First-principles data

With r2SCAN+rVV10, we obtain for an isolated aluminum adatom on the (111) surface of gold subjected to 1.5% tensile biaxial strain a hcp versus fcc hollow energy difference, hcp minus fcc of -0.002 eV.